| formula | system | method | remark | energy of the reaction-path end point relative to the neutral site and NH₃ at infinite separation [eV] |
|---|---|---|---|---|
| normal Ga-O bond near the interface of a-HfO₂ on a-InGa₃Zn₂O₈ | 2.2 Å into the amorphous InGa3Zn2O8 from interface 1, total charge 0, reaction: Ga-O + NH3 → Ga-NH2 + H-O | r2SCAN+rVV10 | one path at one site in one model; the products have a lower arrangement; not checked against measurements | 0.97 |